Computed values

Calculations on the reaction O-H* + MoO2(acac)2 → O-MoO2(acac)* + Hacac (MoO2(acac)2 = bis(acetylacetonato)dioxomolybdenum) on amorphous TiO2 surface with an OH density of 4.1 nm⁻² (supercell area of 1.46 nm²) with ωB97M-V//r²SCAN+rVV10 (remark: not checked against measurements; one patch of a glass that a learned potential made) yield a reaction energy (from the separated reactants to the adsorbed products) of -1.55 eV, a reaction energy (from the separated reactants to the separated products) of -0.60 eV, a reaction energy (from the separated reactants to the separated products, with the surface annealed) of -1.17 eV and a desorption energy of the gaseous product of 0.95 eV.
With rev-vdW-DF2, we obtain for an ordered monolayer of the phosphonic acid C8H19O3P (R-PO(OH)2 → RPO3H* + ½ H2, R = octyl) on bare Ag(111) (3.47 molecules per nm², 1 per cell) (remark: this kind of calculation missed its lab check; such changes were mostly too negative) a change in work function on coating of -0.61 eV.
Calculations on a C atom (in C3H9Si; bonded to 3 H and Si; one of 2 alike) of reacted SiMe4 (split into C3H9Si (on Al and N) and CH3 (on Al)) on bare AlN(10-10) (coverage 1.08 per nm²) with r²SCAN on r²SCAN+rVV10 geometries (remark: other products may be lower) yield a Bader charge of C (ground state) of -0.74 e, a Bader charge of C (with the core hole, counting its charge) of -1.43 e and an adsorbate's gain of Bader electrons with the core hole (which overstates the charge transfer) of 0.14.
With LAK on r²SCAN geometries, we obtain for an O atom (neighbours Ga at 1.83 Å (which has 3 O), In at 2.16 Å (5 O), In at 2.21 Å (6 O); 2.78 Å from the defect) at an O vacancy (charge +1; the missing O was bonded to 1 In, 1 Ga and 1 Zn; nearest metals Ga at 1.9 Å, In at 2.1 Å, Zn at 2.1 Å, Zn at 3.4 Å and Ga at 3.5 Å) in amorphous indium gallium zinc oxide with an atomic ratio of In:Ga:Zn = 1:2:1 (remark: a learned potential made the glass; this form is never the stable one in HSE06) a net s spin on the atom (in its PAW sphere) of 0.008 electrons and a net p spin on the atom (in its PAW sphere) of 0.094 electrons.
With r²SCAN, we obtain for an O atom (of a hydroxyl; neighbours In at 2.23 Å (which has 5 O), In at 2.31 Å (6 O), In at 2.34 Å (3 O); H at 0.977 Å; 0.98 Å from the defect) at interstitial H (charge -1; as a hydroxyl; nearest metals In at 2.5 Å, In at 2.5 Å, In at 2.6 Å, Zn at 2.9 Å and Ga at 3.1 Å) in amorphous InGaZnO4 (remark: not checked against measurements; a learned potential made the glass; metals trap two of the electrons, and in HSE06 such forms are almost never as stable as charge +1; includes a lasting rearrangement of the glass; without the cell's charged background, about 0.2 eV higher per unit of positive charge; with the core hole its sign may differ) an initial-state O 1s binding-energy shift (relative to its element's mean in the defect-free film) of 1.43 eV and an initial-state O 1s binding-energy shift (relative to the same atom without the defect) of 1.82 eV.
With DD-r²SCAN, we obtain for a S_Si center in Si (M_tot = 0 μ_B at q = +2, M_tot = 1 μ_B at q = +1) (remark: such values missed their lab check) an emission width at 0 K (electron capture at charge +2) of 0.08 eV and an emission width at 0 K (hole capture at charge +1) of 0.08 eV.
Calculations on the fourth transition state in the aqueous cleavage of the Si-O bond of SiF-O at a corner of the cage Si4O6, whose other corners bear H (a cluster model of SiO2) by acid hydrolysis with H3O⁺ (3 further explicit waters, etchant at 1 mol/L, associative path; at this point: Si-O breaks) with ωB97M-V/SMD//B3LYP-D4 yield a Si-O Wiberg bond order (bond to the leaving group) of 0.15, an intrinsic atomic orbital charge on the central Si of 1.92 e and an intrinsic atomic orbital charge on the leaving O of -0.87 e.
Calculations on one niobium atom incorporated on the nickel sublattice of NiSi2 at 0.7 Å below the silicon-terminated (111) face with RPBE on rescaled rev-vdW-DF2 geometries (remark: the same calculation in rev-vdW-DF2 missed its lab check on pure metals) yield a substitution energy (Nb taken from solid Nb, Ni returned to ferromagnetic solid Ni) of 1.43 eV.
With transition-state theory on HSE06-D3(BJ)//r²SCAN+rVV10, we obtain for the reaction N-H* + Zr(NMe2)4 → N-Zr(NMe2)3* + HNMe2 (Zr(NMe2)4 = tetrakis(dimethylamido)zirconium) on non-crystalline Si3N4 with 4.3 surface NH2 and 4.3 surface NH per square nanometer (surface cell area 1.16 nm², p = 10 Pa) (remark: r2SCAN+rVV10 missed its lab check on sticking probabilities; crowded by its periodic images; includes a surface proton's move; its edge-sharing tetrahedra may be unusually reactive; one patch of a glass that a learned potential made; the slab has a lower form) a log10 of the reverse rate constant in s⁻¹ (250 °C) of 12.5.
With transition-state theory on optB88-vdW//r²SCAN+rVV10, we obtain for the reaction MoCl5 → MoCl5* (between the inhibitors) at a full inhibitor layer of pivalic acid (bound by tBuCOOH → C5H9O* + O* + ½ H2; 2.6 per nm²) on clean Mo(110) surface (surface cell area 1.54 nm², p = 10 Pa) (remark: not checked against measurements; from a constrained structure, not a true saddle; other bonds change too; the adsorbed precursor is ionized, so this holds only at about one per cell; the product can fall back, so it assumes a further step that takes 1 s; the top may be a constrained point on the way into the layer; with estimated vibrations) a log10 of the net rate per site in s⁻¹, ignoring competing reactions (250 °C) of -0.7, a log10 of the net rate per site in s⁻¹, ignoring competing reactions (400 °C) of -3.7 and a log10 of the net rate per site in s⁻¹, ignoring competing reactions (550 °C) of -5.6.
With rev-vdW-DF2//r²SCAN+rVV10, we obtain for the reaction Mo(CO)6 → Mo(CO)5* + CO at a full inhibitor layer of methanesulfonic acid (bound by MeSO3H + OH* → CH3SO3* + H2O; 3.4 per nm²) on amorphous SiO2 surface with an OH density of 4.1 nm⁻² (supercell area of 1.45 nm²) (remark: not checked against measurements; one patch of a glass that a learned potential made; the slab has a lower form) a transition-state energy (relative to the separated reactants) of 1.67 eV, an activation barrier (from the adsorbed state) of 2.15 eV, a shift of the transition-state energy by the inhibitor (inhibited less uninhibited surface, each at its best site) of 1.15 eV, a reaction energy (from the separated reactants to the adsorbed products) of 1.52 eV and a reaction energy (from the separated reactants to the separated products) of 1.60 eV.
Calculations on initially clean Ru(0001) after adsorption of 5.3 S atoms per nm² (cell area 0.76 nm²) with RPBE//r²SCAN+rVV10 (remark: r2SCAN+rVV10 missed its lab check on level shifts) yield a work function of 5.21 eV and a change in work function from the unmodified surface of 0.41 eV.
Calculations on the Ta-terminated rock-salt TaN(111) / MnP-type NiSi(010) junction (bottom-to-top order, 10:3 surface-cell match, maximum strain 1.7%, 7° twist between close-packed rows of successive crystals) with r²SCAN (remark: an idealized interface; a lower structure may exist) yield a net Bader charge per area of the lower TaN of 5.6 e/nm² and a net Bader charge per area of the upper NiSi of -5.6 e/nm².
Calculations on CCH2CHCCCH2CHC/Ir(111) with rev-vdW-DF2 (remark: this method missed its lab check) yield a formation energy (against CH4(g) and H2(g)) of 6.91 eV.
With r²SCAN-D4//ωB97X-D3(BJ), we obtain for the gas-phase bond fission of InCl3(CO) yielding InCl2(CO) + Cl (remark: not checked against measurements) a bond dissociation energy at 0 K of 3.77 eV.
Calculations on gas-phase SbCl2⁺ production via e⁻ + SbCl2(SH) → SbCl2⁺ + SH + 2e⁻ with PBE0-D3(BJ)//ωB97X-D3(BJ) (remark: not checked against measurements) yield a thermochemical threshold energy at 0 K of 10.92 eV.
Calculations on a free-standing (111) film of 5 cation layers cut from cubic P-43m HfO2 (at -4.5% biaxial strain, bare, held to its symmetry) with r²SCAN+rVV10 (remark: not checked against measurements; keeps its phase only while its symmetry is held) yield a mean cation Bader charge in cation layer 1 (counted from the polarization's positive face) of 2.67 e, a mean cation Bader charge in cation layer 2 (counted from the polarization's positive face) of 2.67 e, a mean cation Bader charge in cation layer 3 (counted from the polarization's positive face) of 2.67 e, a mean cation Bader charge in cation layer 4 (counted from the polarization's positive face) of 2.67 e and a mean cation Bader charge in cation layer 5 (counted from the polarization's positive face) of 2.67 e.
With ωB97M-V//ωB97X-D3(BJ), we obtain for the gas-phase dissociation MoEtCl4⁺ (rearranged) → MoEtCl3⁺ (rearranged) + Cl (remark: not checked against measurements) a dissociation energy at 0 K of 2.58 eV.
With r²SCAN+rVV10, we obtain for the reaction O-H* + HfCl4 → O-HfCl3* + HCl at a full inhibitor layer of butanal (bound by butanal + H* → C4H9O*; 3.0 per nm²) on hydroxylated monoclinic ZrO2(-111), with 4.5 bridging OH per nm² (1.33 nm² cell) (remark: not checked against measurements; other bonds change too) a reaction energy (from the separated reactants to the separated products) of -2.07 eV.
Calculations on the aqueous cleavage of the Si-O bond of SiF3-OSiF3 (a cluster model of SiO2) by HF2⁻ (3 further explicit waters, etchant at 1 mol/L, associative path) with ωB97M-V/SMD//B3LYP-D4 (remark: this method missed its lab check; no saddle was found, so a constrained structure stands in for it) yield an electronic energy of the first transition state relative to the separated reactants (Si-O forms and H transfer) of -3.2 kJ/mol.
Calculations on the V_Os–B complex in OsAl in #221 (B coordination: 7 Os + 1 Al, one Al atom shifted from Al site to Os site) with r²SCAN yield a vibrational energy ħω of B in the fixed host (lowest of three modes) of 26 meV, a vibrational energy ħω of B in the fixed host (middle of three modes) of 26 meV and a vibrational energy ħω of B in the fixed host (highest of three modes) of 50 meV.
Calculations on InMe3 adsorbed on 4H-SiC(0001), with one OH on each top Si atom (intact molecule, surface coverage 1.02 nm^-2) with r²SCAN+rVV10 (remark: an idealized termination) yield a net Bader charge on the adsorbate of 0.01 e and a vacuum level shift on adsorption of 0.29 eV.
Calculations on the first transition state in the aqueous oxidation of the Si-Si bond of SiH2-SiH2 in the ring SiH2(SiH2)3 (a cluster model of amorphous silicon) by peracetic acid (3 further explicit waters, etchant at 1 mol/L, multistep oxidation; at this point: Si-O forms and 2 H transfers) with ωB97M-V/SMD//B3LYP-D4 yield a Si-Si Wiberg bond order (bond to the leaving group) of 0.91, an intrinsic atomic orbital charge on the central Si of 0.15 e and an intrinsic atomic orbital charge on the leaving Si of 0.47 e.
With HSE, we obtain for interstitial hydrogen near the interface between amorphous HfO2 and the underlying amorphous SiO2 (z = 0.8 Å into a-SiO2 (z = 0 at interface 1), nearest bonded atoms 1 O at q = +1 and 1 Hf at q = -1, εF = ε_VBM of a-HfO2, μ set by molecular H2) (remark: one site in one model; includes a wider rearrangement of the stack; not converged with the cell's size; not checked against measurements) a formation energy (charge -1) of 4.33 eV.